Computed values

bixbyite In2O3 (Ia-3), Sn on In's site next to a vacancy of O, on the In site with 6 O neighbours at a mean 2.19 Å, net spin 0 μB at charge +3 and 1 μB at charge +2
functional: DD-r2SCAN
remark: one charge is never the lowest (negative U); the pair isn't bound at some charges
(3+/2+) thermodynamic transition level above the valence band edge: 2.72 eV
(3+/2+) thermodynamic transition level below the conduction band edge: 0.80 eV